Simulation summary

At the DFT (r2SCAN) level, the 17 non-hydroxyl O atoms (those within 4 Å of the defect) at interstitial H (charge -1; as a hydroxyl; nearest metals Ga at 2.6 Å, In at 2.7 Å, Ga at 2.8 Å, Ga at 2.9 Å and Ga at 3.2 Å) in amorphous oxide of In and Ga in the atomic ratio 1:5 (remark: not checked against measurements; a learned potential made the glass; metals trap two of the electrons, and in HSE06 such forms are almost never as stable as charge +1; includes a lasting rearrangement of the glass; without the cell's charged background, about 0.2 eV higher per unit of positive charge) shows a mean initial-state O 1s binding-energy shift (relative to the same atoms without the defect) of 0.04 eV.